Computed values

Crystal & Space group & System & Functional & Result \\
\hline
RbReO3Cl & P21/m & - & r2SCAN meta-GGA & near-Fermi-level density of states (DOS, window half-width ≈ 0.4 eV) 0.158 states/eV per atom; spin polarisation in the vicinity of the Fermi level -63.69 % \\
NiAuPd3Ga & P-6m2 & - & PET-OMat-S (machine-learned potential) & lowest zone-centre optic mode frequency (negative when imaginary) -61.95 cm-1 \\
ordered Sn$_{0.1}$Ge$_{0.3}$Si$_{0.6}$ & #44 & - & GFN1-xTB (tight binding) & cell volume per atom 23.5 Å3/atom \\
Cl$_2$HgO$_2$Pb$_2$ & #12 & under biaxial strain of +2.4% in the (010) plane, other dimensions fixed & DFT-LDA & calculated band gap 2.16 eV \\